DFT results

Within HSE06 ΔSCF, a Si atom (bonded to 3 C at 1.89 to 1.97 Å and 1 Si at 2.59 Å; 1.9 Å from the defect's centre; 1.9 Å into the 4H-SiC from the interface) at a C vacancy (charge -2; 3.7 Å into the 4H-SiC from the interface) in a stack of SiO2 on 4H-SiC(1-100) (remark: atoms' shifts narrowly missed their lab check; one small model of the interface; the frozen core made Si's shifts 12% too large in test molecules) is found to have a change in the same atom's Si 2p binding energy on introducing the defect of -2.03 eV. Within PBEsol ΔSCF on HSE06 geometries, a Si atom (bonded to 1 O at 1.68 Å and 3 Si at 2.34 to 2.35 Å; 2.0 Å from the defect's centre; 0.7 Å into the Si from the interface) at a regular Si-Si bond with added H (charge +1; 0.1 Å into the Si from the interface) in a stack of SiO2 on Si(001) (remark: atoms' shifts narrowly missed their lab check; one small model of the interface; the passivant doesn't stay bonded at the defect; the named bond stays whole, and another breaks; the frozen core made Si's shifts 12% too large in test molecules) is found to have a change in the same atom's Si 2p binding energy on introducing the defect of 0.37 eV, a Si 2p initial-state shift referenced to the same atom without the defect of 0.40 eV and a final-state relaxation contribution to the Si 2p BE shift vs. the same atom with no defect of -0.03 eV.